crystal & system & functional & remark & result \\
\hline
gas-phase silylation Sc(acac)3 + SiH4 → Sc(SiH3)(acac)2 + Hacac & Hacac: acetylacetone (enol), acac: acetylacetonate & ωB97M-V//ωB97X-D3(BJ) & not checked against measurements; the saddle lies below the separated products & enthalpic barrier at 298 K from infinitely separated reactants along the singlet reaction path 206.5 kJ/mol \\
galena (PbS) & Na dopant on a Pb site & r²SCAN+rVV10 & - & Bader charge of the Na atom in charge state -1 0.86 e \\
amorphous InGaZnO_x (In/Ga/Zn molar ratio 2/3/1) & O atom (bonded to 1 In, 2 Ga and 1 Zn; 2.41 Å from the defect) at an O vacancy with one H 2.1 Å away (charge -1; as H on metal; the missing O was bonded to 1 In and 2 Ga; the metals nearest to the vacant site are Ga at 1.6 Å, Ga at 1.6 Å, In at 2.3 Å, Ga at 3.5 Å and Ga at 3.8 Å) & HSE06 on r²SCAN geometries & such values missed their lab check; a learned potential made the glass; metals trap two of the electrons, and in HSE06 such forms are almost never as stable as charge +1; the sign means little, as η is near 1 & ¹⁷O quadrupolar coupling constant C_Q -1.70 MHz \\
hydroxylated m-HfO$_{2}$($\bar{1}$11) with terminal and bridging OH coverages of 2.3 and 2.3 nm⁻² & C atom (bonded to H and 2 C; one of 4 alike) of intact adsorbed benzotriazole, 0.76 nm⁻² coverage & HSE06 ΔSCF on r²SCAN+rVV10 geometries & not checked against measurements & core-level C 1s binding-energy shift (relative to C bonded to H and 2 C in gaseous benzotriazole, a mean over 4 such atoms) -0.20 eV \\